DFT results

At the HSE06 hybrid DFT level, C on O's site with added H near the interface of amorphous HfO2 on amorphous InGa3Zn2O8 (0.1 Å into the amorphous HfO2 from interface 1) (remark: one site in one model; one charge is only metastable; the glass itself may hold the carrier; includes a wider rearrangement of the stack; its depth differs with its charge; this method missed its lab check) shows a Fermi level above the amorphous InGa3Zn2O8 VBM at which charge states +5 and +1 have equal formation energy of 3.29 eV and a Fermi level above the amorphous InGa3Zn2O8 VBM at which charge states +1 and -1 have equal formation energy of 3.75 eV.

According to r2SCAN meta-GGA, O_i point defect near the interface of a-Al2O3 on a-InGa3Zn2O8 (a-Al2O3 side, 3.6 Å from interface 1, nearest neighbors 1 Al and 1 O (q = +1), 4 Al (q = -2)) (remark: one site in one model; a metastable level in HSE06; the same calculation in HSE06 missed its lab check) has a Fermi level above the amorphous InGa3Zn2O8 VBM at which charge states -1 and -2 have equal formation energy of 1.43 eV.